Calculated properties

Task: estimate the BLYP result for Ti4CN3 (space group Pm-3m) (at 5 GPa).
Answer: density of states within about 0.2 eV of the Fermi level 0.405 states/eV per atom

Task: estimate the SCAN result for Ta2VTiSi4 (space group Pmm2).
Answer: density of states within about 0.2 eV of the Fermi level 0.423 states/eV per atom

Q: What does r²SCAN give for VWS3Te (space group P3m1)?
A: The density of states within about 0.2 eV of the Fermi level is 0.272 states/eV per atom, the spin polarisation near the Fermi level is -62.48 % and the largest spin moment on one atom is 0.931 μB.

Q: What does LDA give for HfVTiO6 (space group P3m1)?
A: The density of states within about 0.2 eV of the Fermi level is 0.315 states/eV per atom, the spin polarisation near the Fermi level is 100 % and the largest spin moment on one atom is 0.813 μB.